DFT results

Task: estimate the PBEsol (partly with r²SCAN force constants) + T-matrix and Boltzmann transport result for an Al_Ga center in wurtzite gallium nitride (neutral charge state, isotropic average) (remark: the same calculation in r2SCAN missed its lab check).
Answer: threshold defect concentration (10% decrease in lattice thermal conductivity κ_lat, 300 K) 2.1e+19 cm^-3 and threshold defect concentration (50% decrease in lattice thermal conductivity κ_lat, 300 K) 4.9e+20 cm^-3